{"compound": "Al5Cu3IrPt", "space_group": "No. 99", "method": "hybrid DFT (HSE06)", "density of states N(E) averaged over approximately E_F ± 0.2 eV [states/eV per atom]": 0.232}
{"compound": "AgO6OsTa", "space_group": "No. 149", "system": "(0001) plane strained biaxially by +2%, remaining dimensions unchanged", "method": "DFT (PBEsol)", "density of states N(E) averaged over approximately E_F ± 0.2 eV [states/eV per atom]": 0.463, "electron spin polarization in an energy window around E_F [%]": 32.16, "maximum spin magnetic moment on a single atom [μ_B]": 1.208, "strain energy per atom [meV atom⁻¹]": 8.449, "avg. in-plane stress (+ = tension) [GPa]": 5.792}
{"compound": "CCr2P4Ti2Zr", "space_group": "No. 44", "method": "DFT (PBEsol)", "density of states N(E) averaged over approximately E_F ± 0.2 eV [states/eV per atom]": 0.621, "electron spin polarization in an energy window around E_F [%]": -5.50, "maximum spin magnetic moment on a single atom [μ_B]": 1.507}
{"compound": "AlCo4Hf3", "space_group": "No. 166", "method": "DFT (PBEsol)", "density of states N(E) averaged over approximately E_F ± 0.2 eV [states/eV per atom]": 0.588, "electron spin polarization in an energy window around E_F [%]": 8.52, "isotropic shear modulus μ (Hill approximation) [GPa]": 78.29, "Hill-averaged Young's modulus [GPa]": 204.0, "stiffness matrix element C11 [GPa]": 280.8, "stiffness matrix element C12 [GPa]": 118.2}
{"compound": "PbTe5Zn4", "space_group": "No. 166", "system": "under 1 GPa", "method": "DFT (r2SCAN)", "remark": "doubtful", "density of states N(E) averaged over approximately E_F ± 0.2 eV [states/eV per atom]": 0.236}
{"compound": "Pd7Cd", "space_group": "Fm-3m", "method": "DFT-LDA", "remark": "doubtful", "density of states N(E) averaged over approximately E_F ± 0.2 eV [states/eV per atom]": 1.412}
{"compound": "CaRhCoP2", "space_group": "I-4m2", "system": "at 12 GPa", "method": "DFT (PBEsol)", "density of states N(E) averaged over approximately E_F ± 0.2 eV [states/eV per atom]": 0.620, "maximum spin magnetic moment on a single atom [μ_B]": 0.000}
{"compound": "CoP2Ru", "space_group": "No. 11", "system": "uniaxial strain ∥ [010]: -0.5%", "method": "vdW-DF2", "density of states N(E) averaged over approximately E_F ± 0.2 eV [states/eV per atom]": 0.379}
{"compound": "LaO4W", "space_group": "No. 65", "method": "hybrid DFT (HSE06)", "density of states N(E) averaged over approximately E_F ± 0.2 eV [states/eV per atom]": 0.337, "isotropic shear modulus μ (Hill approximation) [GPa]": 56.04, "Hill-averaged Young's modulus [GPa]": 152.0, "Poisson's ratio from the Hill-averaged bulk and shear moduli": 0.356, "longitudinal sound velocity v_l (polycrystalline) [km/s]": 5.798, "transverse sound velocity v_t of the polycrystalline aggregate [km/s]": 2.740}
{"compound": "Mn7Ge", "space_group": "Fm-3m", "method": "AM05", "density of states N(E) averaged over approximately E_F ± 0.2 eV [states/eV per atom]": 1.490, "electron spin polarization in an energy window around E_F [%]": -19.32, "maximum spin magnetic moment on a single atom [μ_B]": 3.385}
{"compound": "B2Ni3", "space_group": "No. 127", "system": "under 6 GPa", "method": "hybrid DFT (HSE06)", "density of states N(E) averaged over approximately E_F ± 0.2 eV [states/eV per atom]": 0.347}
{"compound": "rhombohedral perovskite CuLaO3", "system": "(0001) plane strained biaxially by +1%, remaining dimensions unchanged", "method": "DFT (PBEsol)", "density of states N(E) averaged over approximately E_F ± 0.2 eV [states/eV per atom]": 0.273, "strain energy per atom [meV atom⁻¹]": 2.166, "avg. in-plane stress (+ = tension) [GPa]": 3.707}
{"compound": "AgBi4Ni", "space_group": "No. 123", "system": "keeping the NiAgIn4 lattice", "method": "DFT (r2SCAN)", "density of states N(E) averaged over approximately E_F ± 0.2 eV [states/eV per atom]": 0.319}
{"compound": "Nb2NiV", "space_group": "No. 40", "system": "uniaxial strain ∥ [010]: -1.6%", "method": "hybrid DFT (HSE06)", "density of states N(E) averaged over approximately E_F ± 0.2 eV [states/eV per atom]": 0.699, "strain energy per atom [meV atom⁻¹]": 2.274, "σ (uniaxial, tension positive) [GPa]": -3.068}
{"compound": "CoMnNi3", "space_group": "No. 107", "method": "DFT (r2SCAN)", "density of states N(E) averaged over approximately E_F ± 0.2 eV [states/eV per atom]": 0.642, "electron spin polarization in an energy window around E_F [%]": -55.50, "maximum spin magnetic moment on a single atom [μ_B]": 3.730}
{"compound": "GePdPtSi", "space_group": "No. 99", "method": "DFT (PBEsol)", "density of states N(E) averaged over approximately E_F ± 0.2 eV [states/eV per atom]": 0.175, "Fermi velocity averaged over the Fermi surface [10⁵ m/s]": 8.010, "isotropic shear modulus μ (Hill approximation) [GPa]": 61.68, "Hill-averaged Young's modulus [GPa]": 164.9, "stiffness matrix element C11 [GPa]": 189.5, "stiffness matrix element C12 [GPa]": 151.6}